formula  symmetry  case  functional  remark  result
H interstitial in amorphous In-Mg-O (In:Mg = 5:1)  -  site average  HSE06  a learned potential made the glass; not checked against measurements; leaves out levels buried in the valence band, so may be too shallow; some of its traps are shallow in r2SCAN, and may ionise in a larger cell  occupied single-particle defect level vs. conduction band minimum, q = -1, hydroxyl adjacent to two trapped electrons -0.67 eV
interstitial H near the interface of SiO2 on the polar faces of Al0.25Ga0.75N  -  1.5 Å into the amorphous SiO2 from interface 1, the metal face, (0001), of Al0.25Ga0.75N against SiO2, bonded to 1 N at charge +1, bonded to 1 Al at charge -1, Fermi level at the VBM of Al0.25Ga0.75N, against H2 molecules  HSE06  one site in one model; its depth differs with its charge; not checked against measurements  formation energy of the defect with charge q = +1 -1.89 eV
amorphous In-Ga-Zn oxide (In:Ga:Zn = 2:1:2)  -  In atom (bonded to 6 O; to 5 O without the defect; 3.02 Å from the defect) at interstitial H (charge +1; as a hydroxyl; nearest metals In at 2.6 Å, Zn at 2.7 Å, In at 2.7 Å, Ga at 2.7 Å and In at 3.0 Å)  r2SCAN  such values missed their lab check, which had only other elements; a learned potential made the glass  ¹¹⁵In NMR quadrupolar coupling parameter C_Q -338 MHz; quadrupolar asymmetry parameter ηQ 0.56
bare (110) face of GaP  -  reaction H2Se(g) → SeH* + H* (dissociative adsorption; SeH goes to the Ga atom and H to the P atom) at two bonded surface atoms (bare Ga and bare P), cell area 1.25 nm²  r2SCAN+rVV10  not checked against measurements  E(pre-reaction complex) − E(surface) − E(gas-phase reactant) -0.99 eV; reaction energy ΔEr with respect to the isolated reactants -1.41 eV
amorphous SiO₂ surface bearing 4.1 OH per square nanometre  -  etch step (*O)3Si(OH) + HF(g) + HF(g) → (*O)2SiF(OH) + *OH + HF(g) (HF breaking the Si-O back bond, with a second HF as the proton's relay), Si site, starting Si-O bonds (Å): 1.60, 1.63, 1.64, 1.64, cell 1.45 nm²  rev-vdW-DF2//r2SCAN+rVV10  r2SCAN+rVV10 missed its lab check on barriers; one patch of a glass that a learned potential made; one site of one small amorphous model; the surface is metastable, as it has a lower form  barrier height measured from the adsorbed state 1.23 eV
amorphous In-Zn-O with In:Zn = 1:2  -  14 O atoms (those within 4 Å of the defect) at an O vacancy holding one H (charge +1; as H on metal; the missing O was bonded to 5 Zn; nearest metals Zn at 1.9 Å, Zn at 2.0 Å, Zn at 2.1 Å, Zn at 2.4 Å and Zn at 2.5 Å)  r2SCAN  not checked against measurements; a learned potential made the glass; without the cell's charged background, about 0.2 eV higher per unit of positive charge  initial-state contribution to the mean oxygen 1s binding-energy shift from the same atoms in the absence of the defect -0.03 eV
bare In0.5Ga0.5As(110)  -  etch step *GaCl2 + HCl(g) → *GaCl2-Cl + H (on 1 As), where Cl is shared with Ga (HCl splitting its H-Cl bond; once the site has reacted with 2 HCl), 1.46 nm² cell  r2SCAN+rVV10  its k-points omit Γ, so the gap may be too wide; the alloy is an ordered stand-in; the reference surface relaxed to a lower form; the site starts with other ligands than the equation's  energy of the highest occupied state of the initial slab, referenced to vacuum -5.84 eV; vacuum-aligned LUMO level of the starting slab -4.34 eV
adsorbed atomic Cl on Si-terminated TaSi₂(10-12) precovered with CH₃ at 7.9 × 10¹⁴ cm⁻²  -  supercell area of 1.53 nm²  optB88-vdW//rev-vdW-DF2  the same calculation in rev-vdW-DF2 missed its lab check on clean surfaces; the surface itself rearranges; the layer has a lower arrangement that the search missed  E_ads (negative if bound) -3.71 eV; change in adsorbate binding energy from the clean surface (positive = weakened, negative = strengthened) -0.14 eV
w-aluminum nitride  -  pair made of a vacant N site and Ca incorporated on the Al sublattice, spin magnetic moments of 1 and 0 μB in charge states +1 and 0, respectively  r2SCAN  such energies were too low in their lab check  classical (Franck-Condon) emission energy for radiative electron capture at charge +1 2.33 eV; vertical electron photoionization energy of the defect in charge state 0 4.72 eV; Eem^vert (h⁺ capture, initial q = 0) 0.18 eV; vertical valence-band-to-defect transition energy, initial charge +1 2.57 eV
amorphous multicomponent oxide with In, Ga and Zn cations in a mole ratio of 1:3:6  -  O atom (bonded to 1 Ga and 2 Zn; to 1 Ga and 3 Zn without the defect; 2.49 Å from the defect) at an O vacancy (charge +2; the missing O was bonded to 1 Ga and 3 Zn; nearest metals Zn at 2.0 Å, Zn at 2.5 Å, Zn at 2.8 Å, Zn at 2.8 Å and Ga at 3.0 Å)  LAK on r2SCAN geometries  such values missed their lab check; a learned potential made the glass; includes a lasting rearrangement of the glass  oxygen-17 quadrupolar coupling C_Q 3.72 MHz
amorphous HfO₂ surface with F at an areal density of 6.7 atoms/nm²  -  O atom (bonded to C, and to Hf of the surface; accepting an H bond from O) of intact adsorbed acetylacetone (enol), adsorption density 0.84 nm⁻²  r2SCAN+rVV10  one small patch, and a learned potential made the glass; the surface is metastable, as it has a lower form  bond distance R(O–C) 1.27 angstrom; O(adsorbate)-Hf(surface) bond distance 2.29 angstrom; d(H···A) of the H-bond accepted from O 1.66 angstrom; z coordinate relative to the highest non-hydrogen atom of the slab without adsorbate -1.5 angstrom
bare Co(0001) following hydrogen adsorption, 6.3 × 10¹⁴ cm⁻² H added  -  removal of one surface atom as Co(g), 0.63 nm² supercell  rev-vdW-DF2//r2SCAN+rVV10  not checked against measurements; an upper bound  E_removal (easiest site found, any ligands from the surface) 6.57 eV
adsorbate-free Ge(100) reconstructed p(2×2) with buckled dimers  -  reaction TiCl3* → TiCl2* + Cl* (further dissociation; following TiCl4 → TiCl3* + Cl*; the grafted Ti is bonded to two Ge of the surface), 1.28 nm² supercell  r2SCAN+rVV10  -  TS distance between the Cl and Ge atoms that become bonded 2.27 angstrom; transition-state interatomic distance of the Ti–Cl bond broken in the reaction 3.15 angstrom; lower bound on the imaginary frequency of the transition state 71 cm-1
conversion of surface-bound CH₃OH to surface-bound CH₂OH and one H adatom on Ir(211) with acac preadsorbed at an areal density of 1.6 nm⁻²  -  1.82 nm² cell, acac: acetylacetonate  optB88-vdW//rev-vdW-DF2  the same calculation in rev-vdW-DF2 missed its lab check on clean surfaces' barriers; the layer has a lower arrangement that the search missed; the layer rearranges into a higher form than its reference, and a lower one may exist; the search may have missed a lower arrangement of the layer; the clean surface's cell may differ in width  ETS(covered) − ETS(clean), both relative to the gas phase -0.03 eV
Ta(110) with 3.3×10¹⁴ cm⁻² Cl adsorbed on the terrace  -  etch step *TaCl2 + *Cl → TaCl3(g) (the Ta is an adatom, and takes Cl from the terrace), 1.23 nm² supercell  r2SCAN+rVV10  other bonds change too  zero-point vibrational energy correction to the activation barrier -0.02 eV; zero-point contribution to ΔE_rxn to the separated products -0.04 eV
rhombohedral LaAlO3  R-3c  Ni on Al's site, net spin 1 μB at charge 0 and 2 μB at charge -1  r2SCAN + one-dimensional multiphonon theory with HSE06 coupling  from an extrapolated curve; other routes probably dominate; such values missed their lab check badly, and real capture can be far faster  direct NMP hole capture cross section, 300 K, charge state -1 2.9e-15 cm²
non-crystalline Al₂O₃ layer over a non-crystalline SiO₂ underlayer  -  Al atom (bonded to 4 O at 1.75 to 1.91 Å; 3.1 Å from the defect's centre; 1.8 Å into the amorphous Al2O3 from the interface) at an O vacancy with added 2 H (charge +4; 2.0 Å into the amorphous Al2O3 from the interface) in a stack  HSE06  one small model of the interface; includes a wider rearrangement of the stack; an unsure alignment; atoms move off their sites; the passivant doesn't stay bonded at the defect  q_Al (IAO, ground state) 1.38 e
zinc-blende ZnS  -  interstitial Pd, chemical potentials referenced to the elemental phases  rev-vdW-DF2 with HSE06 band edges  a lower state may be missing; not checked against measurements  ΔHf (EF = E_VBM + Eg/2) 1.96 eV; most stable charge state with the Fermi level at midgap 0.00 e
the gas-phase reaction Ti(nPr)(OMe)3 → Ti(OMe)3 + nPr  -  -  PBE0-D3(BJ)  -  entropy change of the reaction at 298 K and 1 bar 198 J/(mol K)
HZO (HfZrO₄)  Pc  pair made of a vacant O site and Ga incorporated on the Hf sublattice, polar orthorhombic phase, Hf and Zr in alternate (001) planes, charge -3, on the O site with 2 Hf at 2.04 to 2.14 Å and 1 Zr at 2.17 Å, atom: Hf with 6 O at 2.06 to 2.40 Å and 1 Ga at 2.81 Å, 2.1 Å from the defect  r2SCAN ΔSCF  such values missed their lab check, which had only other elements; the frozen core may make Hf's shifts 10 to 20% too large  change in hafnium 4f binding energy from its perfect-crystal value -1.43 eV; Hf 4f initial-state CLS vs. defect-free bulk -0.64 eV; final-state term of the Hf 4f CLS (referenced to the defect-free bulk) -0.79 eV
Ir* on Si-terminated IrSi(011) (b < a < c) pre-covered with 16.5 Si nm⁻²  -  supercell area of 1.57 nm²  rev-vdW-DF2  the surface itself rearranges  net Bader charge of the adsorbate -1.63 e; work-function difference between the surface with and without the adsorbate -0.05 eV; ω_max of the adsorbate (harmonic) 166 cm-1
zinc-blende indium phosphide  -  pair made of Sn incorporated on the In sublattice and antisite P on the In sublattice, ground-state structure at each charge state q  HSE06  the pair may not be bound  lowest principal value of the elastic dipole tensor for q = +2, EF = E_VBM (positive = expansive) -6.6 eV; P2 (principal elastic dipole components ordered P1 ≤ P2 ≤ P3, positive = expansive), q = +2, EF = E_VBM -6.2 eV; largest principal value of the elastic dipole tensor in charge state +2 with the Fermi level at the VBM (positive for lattice expansion) 3.0 eV
amorphous Ga-Zn oxide (Ga:Zn = 1:5)  -  O atom (bonded to 1 Ga and 3 Zn at 1.97 to 2.00 Å), defect-free, quenched sample 6  LAK on r2SCAN geometries  such values missed their lab check; a learned potential made the glass; the sign means little, as η is near 1  oxygen-17 quadrupolar coupling C_Q 2.76 MHz
Rh(111) with no preadsorbed species  -  band of the antisymmetric deformation of CH3 bonded to N (the lower in wavenumber of 2 such; 2 modes per cell) at the reacting site before the step NMe2* + H* → HNMe2 (earlier: HNMe2 dissociates at a bond to H), 1.0 nm² surface cell  r2SCAN+rVV10  such values missed their lab check in r2SCAN+rVV10  ω_harm (intensity-weighted mean) 1389 cm-1; harmonic frequency with H replaced by D 996 cm-1
InAlP₂  P-4m2  Sr incorporated on the In sublattice, chemical potentials referenced to the elemental phases  HSE06  not checked against measurements  ΔHf (EF = E_VBM + Eg/2) 0.41 eV; most stable charge state with the Fermi level at midgap -1 e; defect formation energy at the valence band maximum (q = +2) 0.69 eV; defect formation energy at the valence band maximum (q = 0) 1.16 eV; defect formation energy at the valence band maximum (q = -1) 1.54 eV
LuAlSi  Cmcm  -  r2SCAN+SOC + Boltzmann transport  the same calculation in r2SCAN missed its lab check  phonon-limited electrical resistivity along a at 373 K 13.8 uOhm cm; electron-phonon resistivity at 373 K along [010] 34.2 uOhm cm; c-axis phonon-limited resistivity at 373 K 17.8 uOhm cm; ρph,avg at 373 K (average over directions) 19.0 uOhm cm
Ru(0001), with a quarter layer of O in hcp hollows (2×2)  -  band of the Ru-O stretch of O bonded to C and three Ru (2 modes per cell) at the reacting site after the step MeOH → OMe* + H* (MeOH dissociates at a bond to H), 1.0 nm² surface cell  rev-vdW-DF2  not checked against measurements; the product may have lower forms  out-of-plane IR intensity per cell 1.0 km/mol
a-InGaZnO₄ (cooling rate 3 K/ps)  -  Zn atom (bonded to 4 O; to 5 O without the defect; 2.31 Å from the defect) at an O vacancy with one H 2.2 Å away (charge -1; as H on metal; the missing O was bonded to 1 In, 1 Ga and 2 Zn; the metals nearest to the vacant site are Ga at 1.7 Å, Zn at 1.8 Å, Zn at 2.3 Å, In at 2.4 Å and Zn at 2.9 Å)  LAK on r2SCAN geometries  such values missed their lab check; a learned potential made the glass; metals trap two of the electrons, and in HSE06 such forms are almost never as stable as charge +1  electric quadrupole interaction constant C_Q(⁶⁷Zn) 22.5 MHz
amorphous Ga-Zn-O with Ga:Zn = 1:1  -  Ga atom (bonded to 5 O; 3.78 Å from the defect) at an O vacancy with one H 2.2 Å away (charge -1; as H on metal; the missing O was bonded to 1 Ga and 3 Zn; the metals nearest to the vacant site are Zn at 1.5 Å, Zn at 1.9 Å, Zn at 2.1 Å, Ga at 2.3 Å and Ga at 3.4 Å)  LAK on r2SCAN geometries  such values missed their lab check; a learned potential made the glass; the structure isn't a minimum in HSE06; metals trap two of the electrons  C_Q (e²qQ/h) of ⁷¹Ga -20.9 MHz
the reaction SiCl4* → SiCl3* + Cl* on Ni/Si-terminated NiSi(111) precovered with 6.9 CO per nm²  -  1.16 nm² cell  harmonic transition-state theory on rev-vdW-DF2  this method missed its lab check on clean surfaces' barriers; the surface itself rearranges; may be too fast, as any rise to the separated fragments isn't counted  log10(kf/s⁻¹) at 200 °C -5.7; log10(kf/s⁻¹) at 300 °C -2.6; log10(kf/s⁻¹) at 400 °C -0.5; log10(reaction probability per collision from the gas) at 300 °C, site blocking by the layer ignored -14.4
F adsorbed on clean ZrN(100), coverage 28.6 nm⁻²  -  reaction 1/2 F2(g) → F(surface), 0.84 nm² supercell  RPBE//r2SCAN+rVV10  not checked against measurements; a rebuilt layer, which a real surface needn't reach; its electronic state is in doubt; the slab may be too thin  ΔEr averaged over coverage from 0 to this value -3.85 eV; average reaction energy from 19.1 per nm² to this coverage -3.74 eV
non-crystalline Al₂O₃ with 7.2 F atoms per square nanometre  -  ligand transfer F* + AlCl3 → Cl* + AlFCl2, which hands Cl to a top Al atom (originally bonded to 2 O and 2 F), 1.11 nm² supercell  r2SCAN+rVV10  one patch of a glass that a learned potential made; the surface is metastable, as it has a lower form  equilibrium length of the newly formed Cl-Al bond in the optimized product structure 2.08 angstrom